With SCAN, we obtain for Au2InGaTe4 (I-42m) a V/N of 30.6 Å^3/atom.
With SevenNet-0 (machine-learned potential), we obtain for Na2In2SiGe3O12 (P1) an isotropic shear modulus μ (Hill approximation) of 37.40 GPa, a Hill-averaged Young's modulus of 96.82 GPa, a Poisson's ratio (Voigt–Reuss–Hill average) of 0.294, a longitudinal sound speed in the polycrystalline material of 5.284 km/s, a transverse acoustic velocity vT in polycrystalline form of 2.852 km/s and an elastic Debye temperature θD of 404.2 K.
Calculations on Ti4AuAg (Cmmm) with DFT-LDA yield a V/N of 16.0 Å^3/atom.
With SevenNet-0 (machine-learned potential), we obtain for CaPdO3 (P6322) a minimum optical phonon frequency ω_min at the Γ point (imaginary modes negative) of 95.57 cm⁻¹.
With RS-DDH+SOC, we obtain for NaBiTe2 (R3m) (in the InBiTe2 lattice) a calculated bandgap energy of 0.71 eV.
Calculations on LuIn2Ga2N5 (Imm2) with DFT-LDA yield a harmonic average of the effective mass of holes over crystal directions of 0.647 m₀.
With r2SCAN meta-GGA, we obtain for SrPb5Te6 (C2/m) (biaxial ε∥ = +3%, (010) plane) a V/N of 36.8 Å^3/atom.
With PET-MAD-S 1.6+D3(BJ) (machine-learned potential), we obtain for La3Se2SF3 (R32) (remark: without LO-TO splitting) a highest optical phonon frequency at Γ of 337 cm⁻¹.
With HSE06 hybrid DFT, we obtain for Mg6Ga3Si2Ge (C2) (biaxial ε∥ = -2.4%, (001) plane) an electronic DOS in a window of about ±0.4 eV centered on the Fermi energy of 0.165 states/eV per atom, a strain energy of 10.62 meV atom⁻¹ and a ⟨σ∥⟩ (tension positive) of -3.556 GPa.
Calculations on Ta2CrCo (Fm-3m) (in the Ta2CrRu lattice) with GAM yield a minimum optical phonon frequency ω_min at the Γ point (imaginary modes negative) of 155.9 cm⁻¹.
Calculations on CaAl2P2 (R-3m) with SevenNet-0 (machine-learned potential) yield an isotropic shear modulus μ (Hill approximation) of 33.20 GPa, a Hill-averaged Young's modulus of 86.76 GPa, an elastic constant C11 of 136.7 GPa, an elastic constant C12 of 57.54 GPa, an elastic constant C13 of 44.71 GPa and an elastic constant C33 of 111.4 GPa.
With r2SCAN+D3(BJ), we obtain for Li2HfCl6 (R-3) (-3% uniaxial strain along [11-20]) a minimum optical phonon frequency ω_min at the Γ point (imaginary modes negative) of 91.54 cm⁻¹.